- MnNi<sub>2</sub>Sb (P4/mmm, no. 123), P4/mmm-type order, 67% pairs of dissimilar atoms: PBEsol net spin moment 0.73 μB per atom; vs observed: MnNi2Sb (L21, Fm-3m): saturation moment per atom 0.88 μB (spontaneous magnetisation at 4.2 or 5 K)
- ordered Ga<sub>0.5</sub>Al<sub>0.5</sub>N (P3m1, no. 156), biaxial ε<sub>∥</sub> = -1%, (11-20) plane: PBEsol strain energy per atom 2.783 meV/atom, mean in-plane stress σ<sub>∥</sub> (positive = tensile) -3.976 GPa